First-principles data

At the ωB97X-D3(BJ) level, gaseous Zr(GeH3)Cl3⁺ (doublet, rearranged, cation of: trichloro(germyl)zirconium) shows an interatomic distance d(Zr-Ge) of 2.857 Å and a minimum Zr-Cl distance of 2.277 Å.